Crystal  System  Method  Wiberg bond order from Zn to the ligand's ring N  Lowest Wiberg bond order from Zn to water  Highest Wiberg bond order from Zn to water
aqueous [Zn(C6H4N3)(H2O)5]⁺ ion  octahedral, singlet, ligand bound by 1 ring N; ligand, in any protonation state: benzotriazole  ωB97M-V/SMD//B3LYP-D4 with no outer waters  0.17  0.10  0.12